formula & symmetry & case & method & remark & result \\
\hline
(010) Co₆Ni₃Cu surface & Amm2 & 12.3 Å thick film & r²SCAN & - & average DOS within approximately ±0.2 eV of the Fermi level 0.719 states/eV per atom; spin polarization near the Fermi level -61.49 %; highest spin magnetic moment among all atomic sites 2.122 μ_B \\
(001) Nb₃CN₂ surface & Immm & 18.8 Å thick film & r²SCAN & - & average DOS within approximately ±0.2 eV of the Fermi level 0.410 states/eV per atom \\
(001) MgScZn₃ surface & Cmcm & 6.5 Å thick film & WC & doubtful & average DOS within approximately ±0.2 eV of the Fermi level 0.793 states/eV per atom \\
(001) Au₄Al surface & P2₁3 & 13.8 Å thick film & N12 & - & average DOS within approximately ±0.2 eV of the Fermi level 0.330 states/eV per atom \\
Ce2Ru2Al & Cmce & (010) surface, 9.9 Å film & PBEsol & - & average DOS within approximately ±0.2 eV of the Fermi level 2.742 states/eV per atom \\
TiZn₆ & R-3m & - & r²SCAN+rVV10 & - & average DOS within approximately ±0.2 eV of the Fermi level 0.433 states/eV per atom \\
Hf3Te2 & I4/mmm & sheet, 3 layers & r²SCAN+D3(BJ) & - & average DOS within approximately ±0.2 eV of the Fermi level 0.392 states/eV per atom \\
Ta5W & Cmmm & - & HSE06 & - & average DOS within approximately ±0.2 eV of the Fermi level 0.888 states/eV per atom \\
(001) LaPd₂Au surface & Pmma & 13.7 Å thick film & SOGGA & - & average DOS within approximately ±0.2 eV of the Fermi level 0.445 states/eV per atom \\
In₃NSb₂ & I-4m2 & - & OFR2 & - & average DOS within approximately ±0.2 eV of the Fermi level 0.264 states/eV per atom \\
(101) CuAl₅ surface & P4/mmm & 8.2 Å thick film & HISS & - & average DOS within approximately ±0.2 eV of the Fermi level 0.344 states/eV per atom \\
CdSn₃Te₄ & P4/mmm & - & r²SCAN & doubtful: the k-mesh, or the interpolation on it, may be too coarse & average DOS within approximately ±0.2 eV of the Fermi level 0.129 states/eV per atom \\
(101) Mg₄Sc₅Ni surface & P4/mmm & 12.6 Å thick film & HSE06 & - & average DOS within approximately ±0.2 eV of the Fermi level 0.559 states/eV per atom; spin polarization near the Fermi level 6.00 %; highest spin magnetic moment among all atomic sites 0.812 μ_B \\
V₃Cr₂Ru & P4/mmm & - & HISS & - & average DOS within approximately ±0.2 eV of the Fermi level 0.515 states/eV per atom \\
Ni3AgSn2Bi & Cm & (010) surface, 4.2 Å film & r²SCAN+rVV10 & - & average DOS within approximately ±0.2 eV of the Fermi level 0.807 states/eV per atom \\
MgTiIrPt & I-4m2 & (100) surface, 10.3 Å film & WC & - & average DOS within approximately ±0.2 eV of the Fermi level 0.753 states/eV per atom \\
(11-20) ZnSnSbBi surface & R3m & 6.8 Å thick film & LDA & - & average DOS within approximately ±0.2 eV of the Fermi level 0.588 states/eV per atom \\
Zr₃Fe₂Cu & P4/mmm & - & r²SCAN+rVV10 & - & average DOS within approximately ±0.2 eV of the Fermi level 0.546 states/eV per atom \\
NiAlGe & F-43m & - & LDA & - & average DOS within approximately ±0.2 eV of the Fermi level 0.340 states/eV per atom; ⟨v_F⟩ 9.013 10⁵ m/s \\
(10-10) BaSr₂Ag₆ surface & P6/mmm & 14.2 Å thick film & LDA & doubtful & average DOS within approximately ±0.2 eV of the Fermi level 0.339 states/eV per atom \\
Ag₂Zn₂Sn & P4/mbm & - & HSE12s & - & average DOS within approximately ±0.2 eV of the Fermi level 0.307 states/eV per atom \\
Pd3Te2 & Cmcm & (110) surface, 3.7 Å film & LDA & doubtful & average DOS within approximately ±0.2 eV of the Fermi level 0.594 states/eV per atom \\
TiIrCuAl & F-43m & (110) surface, 10.7 Å film & HSE06 & - & average DOS within approximately ±0.2 eV of the Fermi level 0.451 states/eV per atom \\
(110) ZrNiCuAl surface & F-43m & 8.6 Å thick film & mTASK & - & average DOS within approximately ±0.2 eV of the Fermi level 0.500 states/eV per atom \\